{"formula": "B2Co3Zr", "sg": "R-3m", "case": "point defect Ti_Zr (site 1 of 2), 1 out of 6", "xc": "r2SCAN+rVV10+SOC", "density of states within about 0.4 eV of the Fermi level [states/eV per atom]": 0.508}
{"formula": "Al3Co3Ga", "sg": "R-3m", "case": "point defect Zn_Ga, 1 out of 4", "xc": "PBEsol", "lattice constant a [Å]": 7.946, "lattice constant c [Å]": 4.875, "mean distance from the doped site to its 6 nearest neighbours [Å]": 2.454, "change in volume per atom [%]": -0.116}
{"formula": "BaNb4O6", "sg": "P4/mmm", "case": "Ca substituting for Ba, 1 in 4", "xc": "r²SCAN", "lattice constant a [Å]": 4.187, "lattice constant c [Å]": 8.181, "mean distance from the doped site to its 12 nearest neighbours [Å]": 2.903, "change in volume per atom [%]": -0.690}
{"formula": "InN3Sc4", "sg": "P63/mmc", "case": "point defect Zr_Sc (3-fold site), 1 out of 24", "xc": "r2SCAN+rVV10", "density of states within about 0.4 eV of the Fermi level [states/eV per atom]": 0.250}
{"formula": "Al2PdPt8", "sg": "C2/m", "case": "(001) face, 17.8 Å thick", "xc": "r2SCAN+SOC", "remark": "doubtful: it includes the strain energy of another functional's geometry", "surface energy [J/m²]": 1.9}
{"formula": "Ca5Se6Sr", "sg": "C2/m", "xc": "HSE06", "volume [Å³ per atom]": 27}
{"formula": "Sb5Sc8Sn", "sg": "I-4", "xc": "TM", "density of states within about 0.4 eV of the Fermi level [states/eV per atom]": 0.921}
{"formula": "NbW3Mo2", "sg": "P4/mmm", "case": "neutral W vacancy (next to 4 Mo and 4 W), 24-atom cell, from the pure elements", "xc": "LDA", "remark": "doubtful: it includes the strain energy of another functional's geometry", "formation energy [eV]": 4.4}
{"formula": "HfTi2N2", "sg": "Immm", "case": "(010) surface, 8.2 Å film", "xc": "HSE06", "calculated band gap [eV]": 0.0}
{"formula": "Ba2CaOP2Sr", "sg": "Immm", "xc": "LMBJ", "mean electron effective mass [electron masses]": 0.36}
{"formula": "Nb4Se10W", "sg": "Cm", "xc": "rev-vdW-DF2", "density of states within about 0.4 eV of the Fermi level [states/eV per atom]": 0.616}
{"formula": "GeSi2", "sg": "Amm2", "case": "point defect V_Ge^{×} (next to 1 Ge and 3 Si), Ge-rich limit, 36-atom supercell", "xc": "r²SCAN", "formation energy [eV]": 4.0}
{"formula": "BiSiSn", "sg": "Cm", "xc": "SevenNet-l3i5 (machine-learned potential)", "volume [Å³ per atom]": 26}
{"formula": "SnTa3", "sg": "Pm-3n", "case": "point defect As_Sn, 1 out of 8", "xc": "PBEsol", "substitution energy [eV]": -0.5}
{"formula": "IrNpSn", "sg": "P-62m", "case": "(10-10) face, 12.6 Å thick", "xc": "PBEsol", "net magnetic moment [μB per atom]": 1.2}
{"formula": "As4In6NP", "sg": "C2", "case": "point defect V_In^{×} (site 2 of 3), 36-atom simulation cell, with respect to the elemental phases", "xc": "HSE06", "remark": "doubtful: it includes the strain energy of another functional's geometry", "formation energy [eV]": 4.3}
{"formula": "Sr2PdO4", "sg": "Pbam", "case": "(010) surface, 14.6 Å film", "xc": "PBEsol", "ionization potential [eV]": 3.8}
{"formula": "covellite CuS", "sg": "P63/mmc", "case": "neutral Cu vacancy (4-fold site), 36-atom cell, S-rich", "xc": "PET-MAD-S 1.6 (machine-learned potential)", "formation energy [eV]": 0.4}
{"formula": "NiY2Zn", "sg": "P4/mmm", "xc": "HISS", "density of states within about 0.2 eV of the Fermi level [states/eV per atom]": 0.442, "mean Fermi velocity [10⁵ m/s]": 6.185}
{"formula": "F6HgPb2", "sg": "Immm", "case": "(001) face, 12.2 Å thick", "xc": "HSE06", "mean distance to the nearest neighbour [Å]": 2.349, "distance between the film's outermost nuclei [Å]": 9.880, "shortest distance between two atoms [Å]": 2.281}
{"formula": "CdHgSSe", "sg": "P3m1", "case": "(11-20) surface, 4.2 Å film", "xc": "HSE06", "calculated smallest direct gap [eV]": 2.627}
{"formula": "MgZn3S2Se2", "sg": "Pm", "case": "neutral S vacancy (next to 4 Zn), 32-atom cell", "xc": "HSE06", "calculated widest gap near the Fermi level [eV]": 2.898, "calculated gap between filled and empty levels [eV]": 2.898}
{"formula": "AsS2", "sg": "C2", "case": "sheet, 2 layers", "xc": "HISS", "remark": "doubtful: the cells may differ in a second way, such as a distortion that only some of them made, so their differences needn't come from the stated change", "ionization potential [eV]": 6.6}
{"formula": "SbSe4Sn2", "sg": "Fdd2", "case": "(100) face, 10.4 Å thick", "xc": "HSE06", "remark": "doubtful: the k-mesh, or the interpolation on it, may be too coarse", "work function [eV]": 5.3}